First-principles data

| Crystal | Case | Method | Remark | Result |
|---|---|---|---|---|
| H/Ru(0001) (1 ML, fcc hollow) | surface Ru atom (bonded to 3 H and 9 Ru, and to P of the adsorbate; 0.4 Å above the adsorbate-free surface's top heavy atom) beside intact adsorbed PCl3, areal coverage of 0.99 per square nanometer | r²SCAN on r²SCAN+rVV10 geometries | - | Bader charge of Ru (ground state) 0.16 e; Bader charge of Ru (with the core hole, counting its charge) -0.16 e |
| hydroxylated m-HfO2(-111) slab with 2.3 singly coordinated and 2.3 bridge-bonded OH groups per nm² of surface | Ru atom (in a molecule with no bond to the surface; bonded to 10 C) of intact adsorbed Ru(EtCp)2, areal coverage of 0.76 per square nanometer | r²SCAN on r²SCAN+rVV10 geometries | - | Bader charge of Ru (ground state) 0.59 e; Bader charge of Ru (with the core hole, counting its charge) 0.37 e; adsorbate's gain of Bader electrons with the core hole (which overstates the charge transfer) 0.09 |
| single interstitial Ru atom in a-HfSiO4 | charge state 0, averaged over cells | r2SCAN | a learned potential made the glass; a saddle is unconfirmed | Bader charge of Ru (at the transition state of migration) 0.36 e; net spin moment (at the transition state of migration) 1.3 μB |